NbCrMn4 [F-43m] / r²SCAN / energy of formation 0.13 eV per atom